Os₇Zr₆Si₅ (space group P-62m, no. 189)
functional: DFT-PBE
calculated density: 11.36 g cm⁻³
formation energy ΔEcp relative to the most competing phases: 38 meV per atom
E_coh: 7.34 eV/atom
D(EF): 0.52 per eV per atom

NiGeI (space group P4/nmm, no. 129)
functional: r2SCAN+rVV10
calculated density: 6.64 g cm⁻³
formation energy ΔEcp relative to the most competing phases: 513 meV per atom
E_coh: 3.27 eV/atom
D(EF): 0.52 per eV per atom

ordered RbMg₀.₅Zn₀.₅Br₃ (space group P4/m, no. 83)
functional: DFT-r2SCAN
calculated density: 4.17 g cm⁻³
formation energy ΔEcp relative to the most competing phases: 72 meV per atom
E_coh: 2.85 eV/atom

NiCs₃Cl₅ (space group I4/mcm, no. 140)
functional: r2SCAN+U+rVV10
calculated density: 3.52 g cm⁻³